Computed values

| Crystal | Symmetry | System | Functional | Remark | Result |
|---|---|---|---|---|---|
| Bi3SeS3 | P21/m | (010) surface, 5.7 Å film | PBEsol | - | mean nearest-neighbor separation 2.581 Å; film thickness measured between the outermost atomic centers 4.095 Å; shortest interatomic distance 2.446 Å |
| AlRbS₂ | C2, monoclinic | neutral S monovacancy (4-fold site), supercell of 32 atoms | r²SCAN | - | theoretical widest gap in the density of states around EF 2.756 eV; theoretical highest occupied to lowest unoccupied eigenvalue gap 2.756 eV |
| Ag2In2STeSe2 | C2 | - | PET-OMat-S (machine-learned potential) | - | polycrystalline transverse sound velocity 1.634 km s⁻¹; θD^el 177.3 K |
| La6GeBi2Te3 | C2/m | neutral Bi interstitial, 36-atom cell, from the pure elements | rev-vdW-DF2 | doubtful: it includes the strain energy of another functional's geometry | formation enthalpy 2.10 eV |
| CdPbOCl₂ | P2₁/c, monoclinic | - | SevenNet-0 (machine-learned potential) | - | heat of formation -1.22 eV/atom |
| Ni₄BaO₈ | R3̄m, rhombohedral | substitutional Mg impurity at the Ni site (site 2 of 2), 1 in every 8 substituted | HSE06 | doubtful: the cells may differ in a second way, such as a distortion that only some of them made, so their differences needn't come from the stated change | largest local magnetic moment (spin contribution) 0.875 Bohr magnetons |
| InAl3P2As2 | P3m1 | neutral As vacancy (next to 4 Al), 32-atom cell, from the pure elements | PET-OMat-S+D3(BJ) (machine-learned potential) | - | formation enthalpy 3.75 eV |
| InSeS | P2₁/c, monoclinic | substitutional Ga impurity at the In site, 1 in every 8 substituted | HSE06 | - | theoretical widest gap in the density of states around EF 2.173 eV; theoretical highest occupied to lowest unoccupied eigenvalue gap 2.173 eV |
| Al₂Y₆N | Fm3̄m, cubic | - | r²SCAN | - | N(E) within ~0.2 eV of EF 0.788 states/eV per atom |
| (100) Sc₂YN₃ surface | P2₁/m, monoclinic | 5.6 Å thick film | HISS | - | theoretical bandgap energy 0.89 eV |
| NiIrGe₂Si₂ | R3̄m, rhombohedral | neutral Si on the Ir site, supercell of 24 atoms | vdW-DF3-opt1 | - | N(E) within ~0.4 eV of EF 0.337 states/eV per atom |
| ordered Hf₂BiAs₀.₅P₀.₅ | P3̄m1, trigonal | neutral native Hf interstitial, supercell of 32 atoms | LDA | - | N(E) within ~0.4 eV of EF 0.380 states/eV per atom |